Computed values

## RbIF$_{6}$ (space group Fm$\bar{3}$m)
HSE06 results
calculated band gap: 5.50 eV

## NaAgCrO$_{4}$ (space group I$\bar{4}$)
PBE results
calculated band gap: 1.33 eV

## Li2Pd3O7 (space group P3)
an optimally tuned hybrid with spin-orbit coupling results
calculated band gap: 2.88 eV

## CuScSe$_{2}$ (space group P3m1)
HSE06 results
calculated band gap: 1.53 eV

## Tl3LuV2O8 (space group P-3m1)
HSE06 results
calculated band gap: 3.95 eV

## Ba$_{2}$MgZn$_{3}$Bi$_{4}$ (space group C222)
r2SCAN+rVV10 results
calculated band gap: 0.00 eV

## TlAgS (space group P2$_{1}$/m)
HSE06 results
calculated band gap: 1.03 eV

## MnV$_{2}$N$_{3}$ (space group P$\bar{6}$2m)
r²SCAN results
calculated band gap: 0.00 eV